Calculated properties

## bare Ir(111) surface, surface Ir atom (bonded to 9 Ir, and to S of the adsorbate; 0.2 Å above the adsorbate-free surface's top heavy atom) beside intact adsorbed SF4, coverage 0.98 per nm²
RPBE ΔSCF on r2SCAN+rVV10 geometries results
remark: its lab check passed, but had no case like this; at best metastable, as a reacted form is lower
core-level Ir 4f7/2 binding energy (from the Fermi level, calibrated to one measured line): 60.78 eV
core-level Ir 4f7/2 binding-energy shift (relative to the substrate's own line): -0.03 eV